Calculated properties

r2SCAN+U gives popovite (Cu<sub>5</sub>O<sub>2</sub>(AsO<sub>4</sub>)<sub>2</sub>) (window: 400 650) a frequency of the strongest IR mode between 400 and 650 cm⁻¹ of 487 cm⁻¹, an integrated intensity of the strongest infrared band in the 400–650 cm⁻¹ region of 1019 km/mol per formula unit, a ΣI_IR/V (400–650 cm⁻¹) of 16.83 km/mol per Å³, a relative contribution of the most intense infrared peak in the range 400–650 cm⁻¹ to the total intensity of the whole spectrum of 12 % and an ω<sub>max</sub>(Γ) without LO-TO splitting of 907 cm⁻¹.